First-principles data

Q: What does RPA@PBEsol//r2SCAN+rVV10 give for HCl adsorbed on Mo(110), with half a layer of O in threefold hollows (2×1) (coverage 0.89 per nm², intact) (remark: not checked against measurements; at best metastable, as a reacted form is lower in r2SCAN+rVV10)?
A: The adsorption energy, negative when adsorption is favourable is -0.25 eV.

Q: What does r²SCAN give for B segregant at the Σ11 (113)[1-10] STGB in fcc Ir (one solute per 0.86 nm² of GB, occupying the most loosely packed Ir site) (remark: this method missed its lab check; the solute relaxes over 1 Å off that site)?
A: The E_seg relative to an interstitial site in bulk Ir (negative if bound) is -0.03 eV.